DFT results

* zirconium dodecaboride in Fm-3m, +2.4% (111) biaxial strain, out-of-plane dimension fixed: r²SCAN density of states within about 0.4 eV of the Fermi level 0.100 states/eV per atom, energy relative to the unstrained cell 17.47 meV/atom, mean in-plane stress, positive in tension 14.27 GPa
* Zr3PtPdNiAl3 in P-6: TPSS density of states within about 0.4 eV of the Fermi level 0.507 states/eV per atom
* Au5NiAs in P4/mmm: HSE06 density of states within about 0.4 eV of the Fermi level 0.404 states/eV per atom
* Sc3IrZn2 in I4/mmm, under biaxial strain of +1% in the (001) plane: PBEsol density of states within about 0.4 eV of the Fermi level 0.603 states/eV per atom, energy relative to the unstrained cell 1.633 meV/atom, mean in-plane stress, positive in tension 1.607 GPa
* NiCu10Al3 in P3m1, at 8 GPa: LDA (remark: doubtful) density of states within about 0.4 eV of the Fermi level 0.393 states/eV per atom
* Ca3NiVO6 in R-3c: r²SCAN density of states within about 0.4 eV of the Fermi level 0.307 states/eV per atom, spin polarisation near the Fermi level 65.98 %, largest spin moment on one atom 1.594 μB
* Nb9S8 in P1, on the lattice of V9S8: r²SCAN density of states within about 0.4 eV of the Fermi level 0.364 states/eV per atom
* β-bismuth ferrite in Pnma, pressure: 2 GPa: PBEsol (remark: not the ground state) density of states within about 0.4 eV of the Fermi level 0.647 states/eV per atom, spin polarisation near the Fermi level -58.18 %, largest spin moment on one atom 2.660 μB [measured: BiFeO3 (R3c) at ambient pressure: ordered moment 3.8 μB (for Fe, approximate)]
* PtPd2Mg in P4/mmm: PBEsol density of states within about 0.4 eV of the Fermi level 0.821 states/eV per atom
* NbRu2Al in Fm-3m: PBEsol density of states within about 0.4 eV of the Fermi level 0.124 states/eV per atom
* ordered W0.75Mo0.25Si2 in Cmmm, under biaxial strain of +3.6% in the (010) plane: PBEsol density of states within about 0.4 eV of the Fermi level 0.142 states/eV per atom, energy relative to the unstrained cell 51.89 meV/atom, mean in-plane stress, positive in tension 16.25 GPa
* VIn3O6 in R3, spins ferromagnetic: PBEsol (remark: doubtful: the average over energy may be far from the value at the Fermi level itself, and can even change the other way) density of states within about 0.4 eV of the Fermi level 0.367 states/eV per atom
* Ag5PdAl9 in R3, under biaxial strain of +3.6% in the (10-10) plane: r²SCAN density of states within about 0.4 eV of the Fermi level 0.278 states/eV per atom, energy relative to the unstrained cell 21.28 meV/atom, mean in-plane stress, positive in tension 4.912 GPa
* Ta2WVS8 in Imm2, pressure: 1.5 GPa: r2SCAN+D3(BJ) density of states within about 0.4 eV of the Fermi level 0.516 states/eV per atom
* Zn2SnGeAs4 in Ama2: PBEsol density of states within about 0.4 eV of the Fermi level 0.130 states/eV per atom
* Au8Bi2Sb in C2/m: MS1 density of states within about 0.4 eV of the Fermi level 0.377 states/eV per atom
* Nb3WPt8 in Immm: r²SCAN density of states within about 0.4 eV of the Fermi level 0.448 states/eV per atom
* Sb2As2Te3 in Pm, pressure: 3 GPa: r2SCAN+D3(BJ) (remark: doubtful: the k-mesh, or the interpolation on it, may be too coarse) density of states within about 0.4 eV of the Fermi level 0.170 states/eV per atom
* Hf2Ti6SiGe3 in C2: LDA density of states within about 0.4 eV of the Fermi level 0.655 states/eV per atom
* HfTi3V8N4 in I4mm: LDA density of states within about 0.4 eV of the Fermi level 0.839 states/eV per atom
* HfZrSe2Te2 in P-3m1, -0.5% biaxial strain in the (0001) plane: r2SCAN+D3(BJ) density of states within about 0.4 eV of the Fermi level 0.178 states/eV per atom, energy relative to the unstrained cell 0.544 meV/atom, mean in-plane stress, positive in tension -0.519 GPa
* Sn2PN3 in P2_1: LDA density of states within about 0.4 eV of the Fermi level 0.162 states/eV per atom
* niobium diselenide in Pa-3: rev-vdW-DF2 density of states within about 0.4 eV of the Fermi level 1.154 states/eV per atom, shear modulus (Hill average) 27.92 GPa, Young's modulus (Hill average) 76.83 GPa, energy relative to the trigonal prismatic (2H) structure 429.3 meV/atom, Poisson's ratio (Hill average) 0.376, longitudinal speed of sound in a polycrystal 4.678 km/s
* NbPt3S3Se5 in P3m1: optB86b-vdW density of states within about 0.4 eV of the Fermi level 0.316 states/eV per atom